compound, symmetry, system, theory, result
LiBa3LuSi2N6, Cc, -, r2SCAN, formation energy per atom -1.22 eV atom⁻¹
strontium metaborate, Pbcn, -, HSE06, calculated lowest direct bandgap 7.04 eV
NbVB2, Cmcm, -, r2SCAN, shear modulus 221 GPa; elastic modulus 523 GPa
Ni16GaSi31, I-43m, -, r2SCAN, B_0 162 GPa
Sc₂CuAgO₄, R3̄m, -, r2SCAN+rVV10, average volume per atom 13.1 A^3/atom
W₂IrGaY₂O₁₂, P2₁, -, HSE06, calculated E_gap 2.34 eV
Rh₅In₄Li₂NaF₃₀, P3̄, -, r2SCAN, D_calc 4.98 g/cm³; cohesion energy 3.96 eV atom⁻¹
ZnEr₂Si₃, Fmmm, -, r2SCAN, B_0 102 GPa
Be₂Zn₂Se₃S, Pmn2₁, face: (1 0 0), a search for surface states (r2SCAN), calculated part of the energy gap E_g taken up by surface states 0.08 eV; calculated energy by which filled surface states extend into the bandgap 0.00 eV; calculated band gap narrowing due to unoccupied surface states 0.08 eV
Y₄K₂C₆Te₅, P3̄m1, -, r2SCAN+rVV10, shear modulus 38 GPa; elastic modulus 96 GPa
Ga₂AgKO₄(010) surface, Pc, -, r2SCAN, IP 4.47 eV
Mn₂ThB₂C, I4/mmm, -, r2SCAN, site magnetic moment (max.) 3.20 μ_B; volume magnetization μ_0M 0.00 T; absolute spin polarisation at the Fermi level 0.00 %; E(lowest non-FM order) − E(FM) -178 meV per magnetic atom